| formula | case | method | remark | internal electric field along the film normal (positive along the polarization) [MV/cm] |
|---|---|---|---|---|
| shorted FeCAP made of (001)-oriented Pca21 Hf0.5Zr0.5O2 and Mo(110) electrodes | 8 cation planes thick, ordered alloy, bcc Mo strained to fit the film, abrupt single-domain model, polarization counted from cubic fluorite, with Ti in place of all the outermost cations at its top interface, polarized away from the top interface | LDA on r2SCAN+rVV10 geometries | not checked against measurements | 0.9 |
| short-circuited Ti/wz-AlN/Ti heterostructure with all layers (0001)-oriented | 8 cation planes thick, hcp Ti strained to fit the film, single domain | LDA on r2SCAN+rVV10 geometries | not checked against measurements; the electrode is strained by up to 5.9%; an interface reacted | 5.5 |
| ferroelectric t-BaTiO3(001) (P4mm) between (001)-oriented vanadium plates with no voltage across them | 16 cation planes thick, ending in TiO2 below and BaO above, bcc V strained to fit the film, abrupt single-domain model, polarized away from the top interface | LDA on r2SCAN+rVV10 geometries | not checked against measurements; the electrode is strained by up to 5.9%; carriers spilled into the film in r2SCAN+rVV10, so barriers and fields reflect a pinned band edge, not the interface | 1.2 |
| ferroelectric Pca2_1 HfO2(001) film sandwiched between Ti-terminated TiN(111) electrodes under short-circuit conditions | single-domain slab with 8 cation planes, rock-salt-structured TiN strained to match it, abrupt contacts, P = 0 for cubic fluorite | LDA on r2SCAN+rVV10 geometries | not checked against measurements | 0.1 |
| MFM capacitor of tetragonal (P4mm) PbTiO3 (001) with its TiN(001) top and bottom electrodes shorted | 16 cation planes thick, ending in TiO2 below and PbO above, rock-salt TiN strained to fit the film, abrupt single-domain model, polarized toward the top interface | PBEsol on r2SCAN+rVV10 geometries | not checked against measurements; the electrode is strained by up to 8.1%; sensitive to the k-mesh; carriers spilled into the film in r2SCAN+rVV10, so barriers and fields reflect a pinned band edge, not the interface | -0.6 |
| a shorted capacitor of wurtzite AlN (0001) between C-ended TiC(111) electrodes | 8 cation planes thick, rock-salt TiC strained to fit the film, abrupt single-domain model | TASK on r2SCAN+rVV10 geometries | not checked against measurements | 17.4 |
| wurtzite-type Al0.67Sc0.33N(0001) capacitor with N-terminated TiN(111) electrodes at zero bias | film thickness 8 cation planes, less abundant cation ordered in zigzag chains, rock-salt-structured TiN strained in-plane to match the film, atomically sharp interfaces, single-domain state | LDA on r2SCAN+rVV10 geometries | not checked against measurements; the electrode is strained by up to 5.6% | 0.1 |
| wurtzite GaN(0001) capacitor with short-circuited Ta(110) electrodes | 8 cation planes thick, bcc Ta strained to fit the film, single domain | RPBE on r2SCAN+rVV10 geometries | not checked against measurements; an interface reacted; carriers spilled into the film in r2SCAN+rVV10, so barriers and fields reflect a pinned band edge, not the interface | 7.3 |
| wurtzite-phase AlN (0001) layer between two grounded W-terminated WN (0001) contacts | t_FE = 8 cation layers, WN (NiAs type) strained to match the FE, single domain, abrupt metal/FE interfaces | LDA on r2SCAN+rVV10 geometries | not checked against measurements | 4.1 |
| ferroelectric t-PbTiO3(001) (P4mm) between (001)-oriented silver plates with no voltage across them | 17 cation planes thick, ending in PbO, fcc Ag strained to fit the film, abrupt single-domain model | r2SCAN+rVV10 | not checked against measurements; the electrode is strained by up to 5.0%; sensitive to the k-mesh; a band edge is near the Fermi level in r2SCAN+rVV10, so carriers may spill into the film | -4.4 |
| Pca2_1 ZrO2(111) ferroelectric capacitor with Cu(111) electrodes under short-circuit boundary conditions | single-domain slab with 6 cation planes, fcc copper strained to fit it, atomically abrupt interfaces, polarization measured from the cubic fluorite structure | PBEsol on r2SCAN+rVV10 geometries | not checked against measurements; the electrode is strained by up to 5.3% | -1.0 |
| shorted FeCAP made of (111)-oriented Pca21 Hf0.5Zr0.5O2 and Ru(0001) electrodes | 6 cation planes thick, ordered alloy, hcp Ru strained to fit the film, abrupt single-domain model, polarization counted from cubic fluorite, with Y in place of all the outermost cations and 1/2 O removed for each outermost cation at its top interface, polarized away from the top interface | LDA on r2SCAN+rVV10 geometries | not checked against measurements | -3.4 |